DFT-LDA gives Mn8Ge in I4/mmm, no. 139 a DOS near EF (about ±0.2 eV) of 1.201 states/eV per atom.